Simulation summary

At the r2SCAN meta-GGA level, the Zn7HfTaO4N5 (010) surface (space group Cc, monoclinic) (remark: on (010), C next to Hf, H to Hf and O) shows a barrier to splitting gaseous CH4 in r2SCAN of 0.06 eV, a barrier to splitting adsorbed CH4 in r2SCAN of 0.61 eV and a transition-state energy for splitting CH4 in r2SCAN of 0.06 eV.